Calculated properties

With PBEsol on HSE06 geometries, we obtain for the complex formed by an interstitial hydrogen atom and an interstitial oxygen atom in β-Si₃N₄ in P6₃/m, #176 (charge 0, spin 1/2, about C1 symmetry, nucleus: N with 3 Si at 1.75 to 1.77 Å, 2.16 Å from the atom with the most spin) (remark: this charge is never the stable one) a ¹⁴N isotropic hyperfine coupling constant of 13.5 MHz, a ¹⁴N anisotropic hyperfine constant b (A∥ = a + 2b) of 17.2 MHz, a ¹⁴N nuclear quadrupole coupling constant of -0.42 MHz and a net unpaired spin inside the atomic Voronoi polyhedron of 0.320 electrons.